[GGA-PBEsol] InSiO3 [P-31m, #162]: ΔE_f = -1.98 eV per atom
[LDA] Zr2AlN [R-3m]: ΔE_f = -1.29 eV per atom